DFT results

LDA predicts that LaAlZrO5 [Amm2] (at 6 GPa) has a hole mass (harmonic mean over directions) of 4.408 m_e.